compound  symmetry  system  method  result
tin(II) oxide  Pmn2₁, no. 31  ultrathin sheet, number of layers: 3  PBE+D3(BJ)  nearest-neighbor distance averaged over all atoms 2.152 Å; distance between the outermost atomic planes 14.16 Å; average interlayer distance d 5.743 Å
(101) copper monoxide surface  P4₂/mmc, no. 131  7.7 Å thick film  PBE  nearest-neighbor distance averaged over all atoms 1.891 Å; separation of the film's two opposite outermost atomic planes 6.232 Å; shortest interatomic distance d_min 1.854 Å
(001) NbWMo surface  Cmcm, no. 63  9.1 Å thick film  PBE  nearest-neighbor distance averaged over all atoms 2.708 Å; separation of the film's two opposite outermost atomic planes 6.813 Å; shortest interatomic distance d_min 2.680 Å
hcp Ag  P63/mmc  (10-10) surface, 7.4 Å film  PBEsol  nearest-neighbor distance averaged over all atoms 2.811 Å; separation of the film's two opposite outermost atomic planes 5.597 Å; shortest interatomic distance d_min 2.797 Å